formula; symmetry; theory; result
C14H14N12O6Zn; P-1; r2SCAN+rVV10; "electron density of states mass 18 m_e; effective density of conduction states at 300 K 1.9e+21 per cm³; distance to the next conduction band 0.06 eV; hole mass 8.9 m_e; hole density of states mass 9.2 m_e; effective density of valence states at 300 K 7e+20 per cm³"
Mn6CoPt; P4/mmm; r2SCAN; site moments (Co) 1.14 μB